DFT results

When HCOOH* → CHOH* + O* on acac-precovered Ru(0001) (2.5 acac/nm²) (1.59 nm² cell, acac: acetylacetonate) is calculated with optB88-vdW//rev-vdW-DF2 (remark: the same calculation in rev-vdW-DF2 missed its lab check on clean surfaces' barriers; the clean surface's cell may differ in width), the energy of the transition state less that on the clean surface, both relative to the gas is 0.19 eV.